Computed values

We ran DD-r2SCANH on Ca4NPTe in Cmcm and found that its computed band gap Eg is 1.85 eV.

When rhombohedral Ni3NbSi4 in R3 is calculated with TM (remark: doubtful: it includes the strain energy of another functional's geometry), the formation energy from the elements is -0.47 eV/atom.

When hexagonal Al2Ni4ZrHf in P-6m2 is calculated with r2SCAN, the density of states N(E) averaged over approximately EF ± 0.2 eV is 0.628 states/eV per atom.

When orthorhombic ordered Sn0.5Ge0.4Si0.1 in Imm2 (at p = 6 GPa) is calculated with PET-OMat-S (machine-learned potential), the atomic volume is 26.6 Å3/atom.